Calculations on Rh2Cu [I4/mcm] (+0.5% biaxial strain in the (100) plane) with WC yield a density of states within about 0.2 eV of the Fermi level of 1.528 states/eV per atom, a spin polarisation near the Fermi level of -5.38 % and a largest spin moment on one atom of 0.734 μB.
With rSCAN, we obtain for TaZr3Si3Ge [Pm] (remark: doubtful: the cells may differ in a second way, such as a distortion that only some of them made, so their differences needn't come from the stated change) a density of states within about 0.2 eV of the Fermi level of 0.376 states/eV per atom.